Computed values

compound, symmetry, system, method, remark, VBM depth below vacuum [eV], experimental value
o-HfO₂ (100), Pca2₁, 10.6 Å thin film, LDA, -, 7.25, -
Sb, -, "(11-20) film, about 11 Å thick, with As for the outermost Sb", GGA-PBE, "doubtful: the k-points may have missed a band edge, or a crossing of bands", 4.81, -
ordered Mg₀.₅Cd₀.₅S (11-20), R-3m, 7.6 Å thin film, GGA-PBE, -, 5.28, -
BaMgC2O6, R-3m, "(11-20) surface, 10.1 Å film", HSE06@PBE, -, 7.94, -
ordered Sb₂S₁.₅Se₀.₅Te, Pm, "two-dimensional crystal, layer number N = 1", LDA, doubtful, 5.35, -
Bi₂Te₂Se, R-3m, "two-dimensional crystal, 3 layers thick", rev-vdW-DF2, -, 5.21, -
ZrGeTe4, Cmc21, "(110) surface, 3.8 Å film", HSE06@PBE, -, 5.44, -
rock-salt AlN (001), -, 8.1 Å thin film, PBE0@PBE, -, 6.03, "AlN (P63mc): ionisation energy 9.5 eV (air-exposed epitaxial film, unchanged after sputter and anneal, synchrotron ARUPS)"